We ran revPBE on GaAlO3 (space group Cm) and found that its hole mass (harmonic mean over directions) is 3.930 m_e.
We ran DFT-LDA on ordered SnS0.25Se0.75 (space group Pm) and found that its hole mass (harmonic mean over directions) is 0.467 m_e.
When ordered AlP0.5As0.5 (space group R3m) is calculated with DFT (PBEsol), the hole mass (harmonic mean over directions) is 0.279 m_e, the shear modulus (Hill average) is 42.54 GPa, the Young's modulus (Hill average) is 108.2 GPa, the elastic constant C11 is 144.3 GPa, the elastic constant C12 is 51.20 GPa and the elastic constant C13 is 42.18 GPa.
When BaSrZn2N2F2 (space group P4mm) (1 + 1 superlattice) is calculated with DFT (PBE), the hole mass (harmonic mean over directions) is 0.774 m_e.
When TiHfSi2C4 (space group P3m1) (1 + 1 superlattice) is calculated with MS2, the hole mass (harmonic mean over directions) is 2.038 m_e.
We ran mBJ on Hf2HgZnO6 (space group R32) (1 + 1 superlattice) and found that its hole mass (harmonic mean over directions) is 1.849 m_e.
We ran DFT (PBE) on ZnMgCd2SeTe3 (space group Pm) (1 + 1 superlattice) and found that its hole mass (harmonic mean over directions) is 0.221 m_e.
When Hf2GeSiO8 (space group I-4) is calculated with DFT (PBEsol) (remark: doubtful), the hole mass (harmonic mean over directions) is 1.450 m_e.